| formula | system | functional | remark | encounter complex energy relative to the infinitely separated molecule and glass [eV] |
|---|---|---|---|---|
| OSG network (SiCOH) of composition Si<sub>27</sub>C<sub>18</sub>O<sub>45</sub>H<sub>54</sub> with 1.5 silicon atoms per CH3 group | reaction Si-O + HF → Si-F + H-O of one molecule with one Si-O bond, one typical bond, r = 1.63 Å, θ(Si–O–Si) = 145°, nearest neighbors of attacked Si: 3 O and 1 C, of leaving O: 2 Si | r2SCAN+rVV10 | not checked against measurements; the glass is a bond-switching model | -0.41 |
| PSG with a cation fraction P/(P + Si) of 1/9 (model Si<sub>32</sub>P<sub>4</sub>O<sub>74</sub>) | reaction Si-O + H2 → Si-H + H-O of one molecule with one Si-O bond, for one 1.63 Å Si–O bond selected for low product energy, attacked Si coordinated by 4 O, leaving O by 2 Si, Si–O–Si angle 156° | rev-vdW-DF2 on r2SCAN+rVV10 geometries | not checked against measurements; the glass is a bond-switching model | 0.32 |
| Si<sub>44</sub>N<sub>62</sub>H<sub>26</sub> model of a-SiN:H with 20% hydrogen content | reaction Si-N + H2 → Si-H + H-N of one molecule with one Si-N bond, one site selected for a low-lying product, d(Si–N) = 1.78 Å, ∠Si–N–Si = 124° and 124° involving this bond, attacked Si with 4 N neighbors, leaving N with 3 Si | PBE0-D3(BJ) on r2SCAN+rVV10 geometries | not checked against measurements; the glass is a bond-switching model | -0.01 |
| amorphous-phase SiO<sub>2</sub> | reaction Si-O + HF → Si-F + H-O of one molecule with one Si-O bond, one site chosen for a low-lying TS, d(Si–O) = 1.63 Å, ∠Si–O–Si = 125°, 4 O on the attacked Si, 2 Si on the leaving O | rev-vdW-DF2 on r2SCAN+rVV10 geometries | not checked against measurements; a learned potential made the glass | -0.35 |
| Si-rich hydrogenated amorphous silicon nitride (a-SiN:H, 13 at.% H, Si<sub>52</sub>N<sub>56</sub>H<sub>16</sub> supercell) | reaction Si-H + HF → Si-F + H2 of one molecule with one Si-H bond, at one 1.49 Å bond picked for a low transition state, with the attacked Si bonded to 1 H, 2 N and 1 Si, and the leaving H to 1 Si | r2SCAN on r2SCAN+rVV10 geometries | not checked against measurements; the glass is a bond-switching model | -0.47 |
| amorphous SiOCN containing 11 atomic percent hydrogen (modeled as Si<sub>40</sub>O<sub>40</sub>N<sub>18</sub>C<sub>10</sub>H<sub>14</sub>) | reaction Si-C + H2 → Si-H + H-C of one molecule with one Si-C bond, at one 1.93 Å bond picked as typical, with the attacked Si bonded to 1 O, 1 N and 2 C, and the leaving C to 4 Si at angles of 102°, 107° and 113° to the bond | rev-vdW-DF2 on r2SCAN+rVV10 geometries | not checked against measurements; the glass is a bond-switching model | 1.77 |
| carbon-bridged OSG (SiCOH) with bridging CH<sub>2</sub>:O = 1:3 (model Si<sub>32</sub>C<sub>16</sub>O<sub>48</sub>H<sub>32</sub>) | reaction Si-O + HF → Si-F + H-O of one molecule with one Si-O bond, for one 1.62 Å Si–O bond selected for low product energy, attacked Si coordinated by 4 O, leaving O by 2 Si, Si–O–Si angle 162° | r2SCAN on r2SCAN+rVV10 geometries | not checked against measurements; the glass is a bond-switching model | -0.28 |
| hydrogenated amorphous silicon carbonitride (SiCN:H) with 21% H (modelled as Si46N32C26H28) | reaction Si-N + HF → Si-F + H-N of one molecule with one Si-N bond, at one 1.77 Å bond picked for a low transition state, with the attacked Si bonded to 1 H and 3 N, and the leaving N to 3 Si at angles of 113° and 116° to the bond | r2SCAN on r2SCAN+rVV10 geometries | not checked against measurements; the glass is a bond-switching model; this glass's gap and easiest reactions may be those of defects | -0.36 |
| hydrogenated amorphous carbon (a-C:H) with 36% H (modelled as C96H54) | reaction C=C + H2O → C(OH)-CH of one molecule with one C=C bond, at one 1.33 Å bond picked as typical, with the attacked C bonded to 3 C, and the double bond's other C to 3 C at angles of 108° and 125° to the bond | PBE0-D3(BJ) on r2SCAN+rVV10 geometries | not checked against measurements; the glass is a bond-switching model | -0.14 |
| hydrogenated amorphous silicon carbonitride (SiCN:H) with 39% H (modelled as Si36N22C28H54) | reaction Si-C + H2O → Si-OH + H-C of one molecule with one Si-C bond, at one 1.89 Å bond picked as typical, with the attacked Si bonded to 3 N and 1 C, and the leaving C to 2 H and 2 Si at angles of 107°, 110° and 115° to the bond | r2SCAN on r2SCAN+rVV10 geometries | not checked against measurements; the glass is a bond-switching model | -0.28 |
| amorphous-phase Hf<sub>2</sub>Si<sub>2</sub>O<sub>5</sub>N<sub>2</sub> | reaction Si-N + NH3 → Si-NH2 + H-N of one molecule with one Si-N bond, at one 1.78 Å bond picked for a low transition state and for a low product, with the attacked Si bonded to 3 O and 1 N, and the leaving N to 3 Si at angles of 116° and 120° to the bond | r2SCAN on r2SCAN+rVV10 geometries | not checked against measurements; a learned potential made the glass; the search is unsure in glasses with a metal | 0.15 |
| amorphous-phase MgAl<sub>2</sub>O<sub>4</sub> | reaction Mg-O + H2O → Mg-OH + H-O of one molecule with one Mg-O bond, at one 2.14 Å bond picked for a low product, with the attacked Mg bonded to 5 O, and the leaving O to 2 Al and 2 Mg at angles of 106°, 116° and 130° to the bond | r2SCAN on r2SCAN+rVV10 geometries | not checked against measurements; a learned potential made the glass; other bonds change too; the search is unsure in glasses with a metal; includes a lasting rearrangement of the glass | -0.16 |
| organosilicate glass (SiCOH) with one methyl group to each Si (modelled as Si22C22O33H66) | reaction Si-O + HF → Si-F + H-O of one molecule with one Si-O bond, at one 1.64 Å bond picked for a low transition state, with the attacked Si bonded to 2 O and 2 C, and the leaving O to 2 Si at an angle of 137° to the bond | PBE0-D3(BJ) on r2SCAN+rVV10 geometries | not checked against measurements; the glass is a bond-switching model | -0.43 |
| amorphous SiO<sub>2</sub> with one OH group per six Si atoms (Si<sub>36</sub>O<sub>75</sub>H<sub>6</sub> model) | reaction Si-O + HF → Si-F + H-O of one molecule with one Si-O bond, one site chosen for a low-lying TS, d(Si–O) = 1.64 Å, ∠Si–O–Si = 120°, 4 O on the attacked Si, 2 Si on the leaving O | r2SCAN on r2SCAN+rVV10 geometries | not checked against measurements; the glass is a bond-switching model; counted from a lower form of the glass | -0.40 |
| amorphous-phase GeS<sub>2</sub> | reaction Ge-S + H2O → Ge-OH + H-S of one molecule with one Ge-S bond, for cleavage of one 2.14 Å bond chosen for its low transition- and final-state energies, with attack on Ge bound to 3 S and the leaving S bridging 2 Ge at 100° | rev-vdW-DF2 on r2SCAN+rVV10 geometries | not checked against measurements; a learned potential made the glass | -1.22 |
| amorphous-phase Ta<sub>3</sub>N<sub>5</sub> | reaction Ta-N + H2O → Ta-OH + H-N of one molecule with one Ta-N bond, for one 2.09 Å bond chosen as representative, with 5 N around the Ta under attack and 4 Ta around the leaving N, at 97°, 99° and 148° to the bond | r2SCAN on r2SCAN+rVV10 geometries | not checked against measurements; a learned potential made the glass; other bonds change too; the search is unsure in glasses with a metal | -0.28 |
| a-SiC:H with 42 at.% H (modeled as Si<sub>40</sub>C<sub>44</sub>H<sub>60</sub>) | reaction Si-CH3 + NH3 → Si-NH2 + CH4 of one molecule with one Si-CH3 bond, at one 1.86 Å bond picked for a low product, with the attacked Si bonded to 4 C, and the leaving C to 3 H and 1 Si at angles of 107°, 113° and 114° to the bond | r2SCAN on r2SCAN+rVV10 geometries | not checked against measurements; the glass is a bond-switching model | 0.64 |
| amorphous SiBCN containing 8 atomic percent hydrogen (modeled as Si<sub>28</sub>B<sub>24</sub>N<sub>54</sub>C<sub>8</sub>H<sub>10</sub>) | reaction Si-N + H2 → Si-H + H-N of one molecule with one Si-N bond, at one 1.9 Å bond picked for a low product, with the attacked Si bonded to 3 N and 1 C, and the leaving N to 1 B and 2 Si at angles of 103° and 154° to the bond | rev-vdW-DF2 on r2SCAN+rVV10 geometries | not checked against measurements; the glass is a bond-switching model; other bonds change too; this glass's gap and easiest reactions may be those of defects | 1.47 |
| amorphous-phase TiO<sub>2</sub> | reaction Ti-O + H2O → Ti-OH + H-O of one molecule with one Ti-O bond, for one 1.82 Å Ti–O bond selected for low product energy, attacked Ti coordinated by 5 O, leaving O by 2 Ti, Ti–O–Ti angle 146° | r2SCAN+rVV10 | not checked against measurements; a learned potential made the glass; other bonds change too; the search is unsure in glasses with a metal | 0.23 |
| amorphous-phase HfSiO<sub>4</sub> | reaction Hf-O + H2 → Hf-H + H-O of one molecule with one Hf-O bond, for one 2.24 Å Hf–O linkage taken as typical, its attacked Hf having 6 bonds to O and its outgoing O having 1 to Si and 2 to Hf, at 104° and 127° to the linkage | rev-vdW-DF2 on r2SCAN+rVV10 geometries | not checked against measurements; a learned potential made the glass; the search is unsure in glasses with a metal | -0.03 |
| amorphous-phase Si<sub>2</sub>N<sub>2</sub>O | reaction Si-O + NH3 → Si-NH2 + H-O of one molecule with one Si-O bond, a single 1.63 Å bond, picked for its low TS energy, between the attacked Si (bound to 3 O, 1 N) and the leaving O (bound to 2 Si, bond angle 122°) | PBE0-D3(BJ) on r2SCAN+rVV10 geometries | not checked against measurements; a learned potential made the glass | -1.03 |
| amorphous-phase ZrO<sub>2</sub> | reaction Zr-O + H2 → Zr-H + H-O of one molecule with one Zr-O bond, one bond chosen for a low-lying TS, d(Zr–O) = 2.07 Å, ∠Zr–O–Zr = 126° and 129° from this bond, 6 O on the attacked Zr, 3 Zr on the leaving O | r2SCAN+rVV10 | not checked against measurements; a learned potential made the glass; other bonds change too; the search is unsure in glasses with a metal | 0.48 |
| amorphous-phase Zr<sub>2</sub>Al<sub>2</sub>O<sub>7</sub> | reaction Al-O + NH3 → Al-NH2 + H-O of one molecule with one Al-O bond, reaction at Al in 5-fold O coordination, cleaving a representative 1.78 Å bond to O that is linked to 2 Al and 1 Zr at 95° and 136° to the cleaved bond | rev-vdW-DF2 on r2SCAN+rVV10 geometries | not checked against measurements; a learned potential made the glass; other bonds change too; the search is unsure in glasses with a metal; includes a lasting rearrangement of the glass | 2.08 |
| amorphous SiO_x (x = 1.5) in a supercell of composition Si<sub>44</sub>O<sub>66</sub> | reaction Si-O + H2O → Si-OH + H-O of one molecule with one Si-O bond, for one 1.63 Å Si–O bond selected for low product energy, attacked Si coordinated by 4 O, leaving O by 2 Si, Si–O–Si angle 153° | PBE0-D3(BJ) on r2SCAN+rVV10 geometries | not checked against measurements; the glass is a bond-switching model | -0.55 |